Computed values

| compound | space group | system | method | result |
|---|---|---|---|---|
| MgYAu2 | #123 | - | PBEsol | elastic stiffness constant C33 133.1 GPa; elastic stiffness constant C44 38.11 GPa; Poisson's ratio from the Hill-averaged bulk and shear moduli 0.330; longitudinal sound velocity vl (polycrystalline) 3.568 km/s; shear sound speed (polycrystalline) 1.796 km/s; elastic Debye temperature θD 221.1 K |
| PtAg5 | #123 | (110) surface plane, film thickness 8.0 Å | rev-vdW-DF2 | DOS within ~0.2 eV of EF 0.377 states/eV per atom |